Calculated properties

| formula | symmetry | system | functional | remark | result | experiment |
|---|---|---|---|---|---|---|
| ordered InSe$_{0.75}$S$_{0.25}$ | - | point defect $\mathrm{Cl_{S}}$ (site 2 of 2) in a sheet, 1 in every 4 substituted | DFT (r2SCAN) | - | theoretical maximum bandgap in the neighbourhood of the Fermi energy 1.762 eV; theoretical occupied-unoccupied gap 0.000 eV | - |
| GaIn$_{2}$As$_{3}$ | Pm | - | hybrid DFT (HSE06) | - | theoretical maximum bandgap in the neighbourhood of the Fermi energy 0.547 eV; theoretical occupied-unoccupied gap 0.547 eV | - |
| CuI$_{2}$O$_{6}$ | P2$_{1}$/m | - | DFT (LDA) | - | theoretical maximum bandgap in the neighbourhood of the Fermi energy 1.800 eV; theoretical occupied-unoccupied gap 0.000 eV | - |
| Sr2YSbO6 | P21/c | S substituting for O (site 3 of 3), 1 in 24 | HISS | - | theoretical maximum bandgap in the neighbourhood of the Fermi energy 6.108 eV; theoretical occupied-unoccupied gap 6.108 eV | - |
| Ca$_{3}$BPO$_{3}$ | P6$_{3}$/mmc | neutral point defect $\mathrm{V_{B}}$, 48-site supercell | SOGGA | - | theoretical maximum bandgap in the neighbourhood of the Fermi energy 1.994 eV; theoretical occupied-unoccupied gap 0.000 eV | - |
| Pb$_{3}$O$_{4}$ | Pbam | point defect $\mathrm{P_{O}}$ (3-fold site), 1 in every 16 substituted | MS1 | doubtful: the moment doesn't fit the electron count, so bands are partly filled on this k-mesh | theoretical maximum bandgap in the neighbourhood of the Fermi energy 0.528 eV; theoretical occupied-unoccupied gap 0.000 eV | Pb3O4 (P42/mbc): band gap 2.1 eV (n-type) |
| BaSi$_{4}$O$_{9}$ | P-6c2 | point defect $\mathrm{Ga_{Si}}$ (6-fold site), 1 in every 8 substituted | DFT (LDA) | - | theoretical maximum bandgap in the neighbourhood of the Fermi energy 4.406 eV; theoretical occupied-unoccupied gap 0.000 eV | - |
| Ca$_{2}$GeS$_{4}$ | P2$_{1}$ | - | evGW@r2SCAN | - | theoretical maximum bandgap in the neighbourhood of the Fermi energy 4.647 eV; theoretical occupied-unoccupied gap 4.647 eV | - |
| AlInYN$_{3}$ | P2$_{1}$ | point defect $\mathrm{Ca_{Y}}$, 1 in every 6 substituted | r2SCAN+rVV10 | - | theoretical maximum bandgap in the neighbourhood of the Fermi energy 2.108 eV; theoretical occupied-unoccupied gap 0.000 eV | - |
| TiLa$_{2}$MgO$_{6}$ | P2$_{1}$/c | point defect $\mathrm{Sc_{La}}$, 1 in every 8 substituted | hybrid DFT (HSE06) | doubtful: the cell isn't fully relaxed | theoretical maximum bandgap in the neighbourhood of the Fermi energy 5.017 eV; theoretical occupied-unoccupied gap 5.017 eV | - |
| B$_{2}$PSb | R3m | point defect $\mathrm{Se_{Sb}}$, 1 in every 7 substituted | hybrid DFT (HSE06) | - | theoretical maximum bandgap in the neighbourhood of the Fermi energy 0.871 eV; theoretical occupied-unoccupied gap 0.000 eV | - |
| Mg2CuGaS4 | I-42m | P substituting for S, 1 in 16 | DFT (r2SCAN) | - | theoretical maximum bandgap in the neighbourhood of the Fermi energy 1.736 eV; theoretical occupied-unoccupied gap 0.000 eV | - |
| AlCuSTe | Cc | point defect $\mathrm{Sb_{Te}}$, 1 in every 8 substituted | r2SCANh | - | theoretical maximum bandgap in the neighbourhood of the Fermi energy 1.577 eV; theoretical occupied-unoccupied gap 0.698 eV; M$_{tot}$ per cell 1 Bohr magnetons; maximum atom-resolved spin moment 0.215 Bohr magnetons | - |
| Zr$_{3}$GeO$_{8}$ | I-42m | point defect $\mathrm{Cr_{Ge}}$, 1 in every 4 substituted | hybrid DFT (HSE06) | - | theoretical maximum bandgap in the neighbourhood of the Fermi energy 4.095 eV; theoretical occupied-unoccupied gap 4.095 eV; M$_{tot}$ per cell 2 Bohr magnetons; maximum atom-resolved spin moment 1.699 Bohr magnetons | - |
| Cu$_{2}$SrGeSe$_{4}$ | Ama2 | - | DFT (LDA) | - | theoretical maximum bandgap in the neighbourhood of the Fermi energy 0.547 eV; theoretical occupied-unoccupied gap 0.547 eV | - |
| ZnCd$_{2}$Te$_{3}$ | P1 | point defect $\mathrm{As_{Te}}$ (site 6 of 6), 1 in every 12 substituted | DFT (r2SCAN) | - | theoretical maximum bandgap in the neighbourhood of the Fermi energy 1.121 eV; theoretical occupied-unoccupied gap 0.000 eV | - |
| Ba$_{2}$GeP$_{2}$ | P2$_{1}$/c | point defect $\mathrm{Al_{Ge}}$, 1 in every 8 substituted | M11 | doubtful | theoretical maximum bandgap in the neighbourhood of the Fermi energy 4.394 eV; theoretical occupied-unoccupied gap 4.394 eV | - |
| Mg$_{2}$C$_{3}$ | C2/m | - | DFT (LDA) | - | theoretical maximum bandgap in the neighbourhood of the Fermi energy 1.598 eV; theoretical occupied-unoccupied gap 1.598 eV | - |
| chalcopyrite SnZnAs$_{2}$ | I-42d | point defect $\mathrm{Ir_{Sn}}$, with 10% iridium | DFT (r2SCAN) | - | theoretical maximum bandgap in the neighbourhood of the Fermi energy 0.413 eV; theoretical occupied-unoccupied gap 0.000 eV | undoped SnZnAs2 (I-42d): band gap 0.7 eV |
| ZnAg$_{2}$GeTe$_{4}$ | I-4 | point defect $\mathrm{Bi_{Te}}$, 1 in every 16 substituted | hybrid DFT (HSE06) | - | theoretical maximum bandgap in the neighbourhood of the Fermi energy 0.435 eV; theoretical occupied-unoccupied gap 0.000 eV | - |
| Pb8Sn2Se5Te5 | P1 | Cl substituting for Se (site 3 of 5), 1 in 10 | hybrid DFT (HSE06) | - | theoretical maximum bandgap in the neighbourhood of the Fermi energy 0.704 eV; theoretical occupied-unoccupied gap 0.000 eV | - |
| GaPSSe$_{3}$ | P1 | - | DFT (LDA) | - | theoretical maximum bandgap in the neighbourhood of the Fermi energy 1.567 eV; theoretical occupied-unoccupied gap 1.567 eV | - |
| LuYLa$_{2}$O$_{6}$ | R3 | neutral point defect $\mathrm{O_{i}}$, 30-site supercell | B3PW91 | - | theoretical maximum bandgap in the neighbourhood of the Fermi energy 5.980 eV; theoretical occupied-unoccupied gap 5.980 eV | - |
| ordered Ga$_{0.5}$Al$_{0.5}$P$_{0.5}$As$_{0.5}$ | P3m1 | neutral point defect $\mathrm{As_{Al}}$, 36-site supercell | DSH | - | theoretical maximum bandgap in the neighbourhood of the Fermi energy 1.132 eV; theoretical occupied-unoccupied gap 1.132 eV | - |